DFT results

Co4PdPt3 [I4/mmm, #139] by PBEsol+DMFT -> maximum PM-phase persistent d-shell moment 1.546 Bohr magnetons, maximum equal-time d-shell moment 1.892 Bohr magnetons, mass enhancement m*/m 4.006
beta-Li3N [P63/mmc] by PBEsol (remark: without LO-TO splitting) -> highest optical phonon frequency at Γ 617 1/cm
In3Al2SbAs4 [R3m] by PET-MAD-S 1.6 (machine-learned potential) -> Hill shear modulus 28.47 GPa, VRH Young's modulus 73.44 GPa, stiffness matrix element C11 99.18 GPa, stiffness matrix element C12 38.57 GPa, stiffness matrix element C13 33.47 GPa, stiffness matrix element C33 114.5 GPa
Mg2Cd4S3Se3 [Cm, #8] by GLLB-SC -> calculated min. direct gap 1.410 eV
ordered In0.8Al0.2As0.8Sb0.2 [R3m, #160] by PBEsol (remark: doubtful: two programs disagree under PBEsol) -> κph ∥ c at 300 K 5.904 W/(m·K)
Ta2Nb2AsN3 [Pmm2, #25], (001) biaxial strain, ε∥ = +1.6%, ε⊥ = 0 by r2SCAN -> strain energy per atom 13.22 meV atom⁻¹, average in-plane stress (σxx + σyy)/2 (tensile > 0) 10.29 GPa
CTe2 [Pa-3, #205] by HSE06+D3(BJ) -> atomic volume 32.7 A^3/atom
KHI2 [I4/mcm] by HISS -> calculated min. direct gap 5.140 eV
Mg3CdZn2S6 [P3m1, #156] by PET-MAD-S 1.6+D3(BJ) (machine-learned potential) -> stiffness matrix element C44 17.69 GPa, Poisson's ratio from the Hill-averaged bulk and shear moduli 0.351, longitudinal sound speed in the polycrystalline material 5.361 km s⁻¹, polycrystalline transverse sound velocity 2.566 km s⁻¹, Debye temperature (elastic) 307.8 K
velikite (Cu2HgSnS4), (001) plane strained biaxially by +0.75% by PBEsol -> strain energy per atom 0.518 meV atom⁻¹, average in-plane stress (σxx + σyy)/2 (tensile > 0) 0.534 GPa
AlMoSiN [P6_3mc, #186] by r2SCAN -> mass per unit volume 5.727 g cm⁻³, ⟨dNN⟩ 2.207 Å, lattice parameter a 2.803 Å, cell parameter along the c axis 14.06 Å, Mo-site bond length averaged over the 3 nearest neighbours 2.366 Å
ordered In0.125Ga0.875Se0.75S0.25 [P3m1, #156] by rVV10 -> calculated min. direct gap 0.298 eV
MoNi2Ru [P4/mmm, #123] by BEEF-vdW -> atomic volume 13.0 A^3/atom
Sr2PCl [R-3m, #166], at the lattice parameters of Ba2PCl by optB88-vdW -> harmonic mean of the directional hole effective masses 0.768 mₑ
RuPtZnAl [F-43m] by PBEsol -> bulk modulus B0 216 GPa
BaPdH6 [R-3m, #166] by PBEsol -> atomic volume 11.3 A^3/atom